Simulation summary

compound & space group & case & method & directionally averaged κ$_{L}$ at 300 K from the r2SCAN phonon BTE with one element's mass altered [W/(m·K)] & phonon thermal conductivity κ$_{ph}$ in the highest-κ direction at 300 K, from the Boltzmann equation with r2SCAN and a modified mass for one element [W/(m·K)] & lowest directional κ$_{L}$ at 300 K (r2SCAN, phonon BTE, mass of one element altered) [W/(m·K)] & ratio of κ$_{ph}$ along the most conductive direction to that along the least conductive at 300 K with one element assigned a different mass (Boltzmann transport, r²SCAN meta-GGA) & r2SCAN BTE isotope-pure κ$_{ph}$ at T = 300 K, averaged over directions, with one element assigned a different mass [W/(m·K)] & mean relative phonon linewidth at 300 K (BTE, r2SCAN, one element's mass changed) [%] \\
\hline
BiO$_{4}$Ta & Pnna, no. 52 & temperature: 300, mass of: Bi, mass: 138.9 & Boltzmann equation in r2SCAN, with Bi's mass set to 138.9 & 3.47 & 4.10 & 3.00 & 1.37 & 3.48 & 2.8 \\
Ge2ON2 & Cmc21 & temperature: 300, mass of: Ge, mass: 232.0 & Boltzmann equation in r2SCAN, with Ge's mass set to 232 & 39.80 & 47.87 & 28.96 & 1.65 & 44.34 & 1.3 \\
ordered Sr$_{0.5}$Ca$_{0.5}$As & P$\bar{6}$2m, no. 189 & temperature: 300, grain: 50, mass of: Sr, mass: 40.1 & Boltzmann equation in r2SCAN+rVV10, with Sr's mass set to 40.1 & 4.79 & 4.91 & 4.55 & 1.08 & 4.81 & 1.4 \\